Computed values

pristine cobalt (0001) substrate, surface Co atom (bonded to 9 Co, and to C of the adsorbate; 0.1 Å above the adsorbate-free surface's top heavy atom; one of 2 alike) beside reacted RuCp2 (split into C10H9Ru (on Co) and H (on Co)), coverage = 1.19/nm2
functional: PBEsol ΔSCF on r2SCAN+rVV10 geometries
remark: its lab check passed, but had no case like this; other products may be lower; about the mean of a spin-split line
Co 2p3/2 chemical shift referenced to the substrate's own Co 2p3/2 line: -0.21 eV

pristine CoSi2(111) terminated by a complete Si–Co–Si triple layer, surface Co atom (bonded to 7 Si, and to C of the adsorbate; 0.4 Å below the adsorbate-free surface's top heavy atom) beside intact adsorbed CF2, coverage = 0.91/nm2
functional: RPBE ΔSCF on r2SCAN+rVV10 geometries
remark: its lab check passed, but had no case like this; at best metastable, as a reacted form is lower
Co 2p3/2 chemical shift referenced to the substrate's own Co 2p3/2 line: -0.04 eV